DFT results

[PBEsol on HSE06 geometries] wurtzite GaN (space group P63mc), vacancy of N next to interstitial H, charge +1, spin 1/2, about Cs symmetry, nucleus: Ga with 3 N at 1.91 to 1.95 Å, with the most spin, mean of 2 alike (remark: this charge is never the stable one): CQ(⁶⁹Ga) = 50.5 MHz, spin density integrated over the atom's Voronoi cell = 0.200 electrons